According to ωB97M-V/SMD//B3LYP-D4, the third intermediate in the aqueous cleavage of the Ge-O bond of GeF3-OSiH3 (a cluster model of SiGe's oxide) by OH⁻ (3 further explicit waters, etchant at 1 mol/L, associative path; at this point: adduct) has a Wiberg bond order (WBO) of the germanium–oxygen bond to the leaving group of 0.33, a partial charge on the central Ge from IAO population analysis of 1.79 e and an IAO-derived partial atomic charge on the O being displaced of -0.84 e.
According to ωB97M-V/SMD//B3LYP-D4, the third transition state in the aqueous cleavage of the Ge-O bond of GeCl3-OGeH3 (a cluster model of GeO2) by HCl (3 further explicit waters, etchant at 1 mol/L, its parts already together, associative path; at this point: Ge-O breaks) has a Wiberg bond order (WBO) of the germanium–oxygen bond to the leaving group of 0.08, a partial charge on the central Ge from IAO population analysis of 1.06 e and an IAO-derived partial atomic charge on the O being displaced of -0.83 e.
According to ωB97M-V/SMD//B3LYP-D4, the second transition state in the aqueous cleavage of the Ge-O bond of Ge(OH)3-OGeH3 (a cluster model of GeO2) by OH⁻ (3 further explicit waters, etchant at 1 mol/L, associative path; at this point: Ge-O breaks) has a Wiberg bond order (WBO) of the germanium–oxygen bond to the leaving group of 0.13, a partial charge on the central Ge from IAO population analysis of 1.74 e and an IAO-derived partial atomic charge on the O being displaced of -0.97 e.
At the ωB97M-V/SMD//B3LYP-D4 level, the 2nd intermediate of Ge-O scission in GeO₂ wet etching (etchant HF, water solvent, cluster model Ge(OH)₂F-OGe(OH)₃) (3 further explicit waters, etchant at 1 mol/L, associative path; at this point: adduct) shows a Wiberg bond order (WBO) of the germanium–oxygen bond to the leaving group of 0.72, a partial charge on the central Ge from IAO population analysis of 1.84 e and an IAO-derived partial atomic charge on the O being displaced of -0.93 e.
At the ωB97M-V/SMD//B3LYP-D4 level, the first intermediate in the cleavage of the Ge–O bond of the GeO₂ cluster model GeCl₃-OGeH₃ by HF₂⁻ in water (3 further explicit waters, etchant at 1 mol/L, associative path; at this point: adduct) shows a Wiberg bond order (WBO) of the germanium–oxygen bond to the leaving group of 0.75, a partial charge on the central Ge from IAO population analysis of 1.30 e, an IAO-derived partial atomic charge on the O being displaced of -0.90 e and a Wiberg bond index (WBI) for the new Ge-F bond of 0.44.
At the ωB97M-V/SMD//B3LYP-D4 level, the second transition state in the aqueous cleavage of the Ge-O bond of GeH(GeH3)2-OH (a cluster model of germanium) by HF2⁻ (3 further explicit waters, etchant at 1 mol/L, associative path; at this point: 2 H transfers) shows a Wiberg bond order (WBO) of the germanium–oxygen bond to the leaving group of 0.45, a partial charge on the central Ge from IAO population analysis of 0.57 e and an IAO-derived partial atomic charge on the O being displaced of -0.81 e.
At the ωB97M-V/SMD//B3LYP-D4 level, the second transition state in the aqueous cleavage of the Ge-O bond of Ge(OH)3-OH by H2O2 (keeping its O-O bond) (3 further explicit waters, etchant at 1 mol/L, associative path; at this point: H transfer) shows a Wiberg bond order (WBO) of the germanium–oxygen bond to the leaving group of 0.51, a partial charge on the central Ge from IAO population analysis of 1.73 e and an IAO-derived partial atomic charge on the O being displaced of -0.78 e.
At the ωB97M-V/SMD//B3LYP-D4 level, the fourth transition state in the aqueous cleavage of the Ge-O bond of Ge(OH)2F-OGe(OH)3 (a cluster model of GeO2) by acid hydrolysis with H3O⁺ (3 further explicit waters, etchant at 1 mol/L, associative path; at this point: Ge-O breaks) shows a Wiberg bond order (WBO) of the germanium–oxygen bond to the leaving group of 0.10, a partial charge on the central Ge from IAO population analysis of 1.84 e and an IAO-derived partial atomic charge on the O being displaced of -0.84 e.